Simulation summary

PBEsol ΔSCF on r²SCAN+rVV10 geometries run on am-HfO2 with a surface OH concentration of 6.7 per nm², surface O atom (bonded to H and Hf, and to Ta of the adsorbate; donating an H bond to O; 1.7 Å below the adsorbate-free surface's top heavy atom) beside the adsorbed product of the step O-H* + TaCl5 → O-TaCl4* + HCl, adsorbed at a surface density of 0.84 × 10¹⁴ per cm² (remark: its lab check passed, but had no case like this; one small patch, and a learned potential made the glass; the product may have lower forms) finished: binding energy Eb of the oxygen 1s level with respect to the vacuum level of the surface without adsorbates (calibrated to one measured line) = 536.34 eV, binding energy offset of the oxygen 1s photoemission peak from the substrate's own peak = 1.82 eV
HSE06 ΔSCF on r²SCAN+rVV10 geometries run on OH-terminated α-cristobalite SiO2(101) bearing 4.9 single Si–OH groups per square nanometer, surface O atom (bonded to Si, and to Zr of the adsorbate; level with the adsorbate-free surface's top heavy atom; one of 2 alike) beside the adsorbed product of the step O-H* + O-ZrCl3* → (O)2ZrCl2* + HCl (earlier: ZrCl4 binds at O-H and loses Cl as HCl), adsorbed at a surface density of 0.61 × 10¹⁴ per cm² (remark: its lab check passed, but had no case like this; the product may have lower forms) finished: binding energy Eb of the oxygen 1s level with respect to the vacuum level of the surface without adsorbates (calibrated to one measured line) = 537.43 eV, binding energy offset of the oxygen 1s photoemission peak from the substrate's own peak = -0.52 eV